Calculated properties

1. FePtNi2 (Pmm2), -0.75% uniaxial strain along [100]: DFT (PBEsol) total magnetic moment per atom 1.17 Bohr magnetons per atom